First-principles data

Calculations on a nearest-neighbor Be(Al)–Ti(Al) pair in 2H-aluminum nitride (charge -1, spin 1/2, about Cs symmetry, nucleus: N with 1 Be at 1.83 Å, 2 Al at 1.85 Å and 1 Ti at 1.91 Å, 1.91 Å from the atom with the most spin) with HSE06 yield an a_iso(¹⁴N) of -3.27 MHz, a nitrogen-14 anisotropic hyperfine parameter (A∥ − a)/2 of 0.22 MHz, a ¹⁴N quadrupole coupling constant e²qQ/h of -1.13 MHz, an EFG asymmetry (V_xx − V_yy)/V_zz of 0.23, an integrated spin magnetization in the atom's Voronoi volume of -0.012 electrons and a s-orbital spin population in the atom's PAW sphere of -0.001 electrons.